Formula & System & Functional & Remark & ¹⁷O C_Q [MHz] \\
\hline
amorphous InGaZnO4 of low density (5.53 g/cm³) & O atom (bonded to 1 In, 1 Ga and 1 Zn; 3.77 Å from the defect) at an O vacancy (charge +2; the missing O was bonded to 3 In and 1 Ga; nearest metals Ga at 2.1 Å, In at 2.4 Å, In at 2.4 Å, In at 2.6 Å and In at 3.1 Å) & LAK on r2SCAN geometries & such values missed their lab check; a learned potential made the glass & 5.11 \\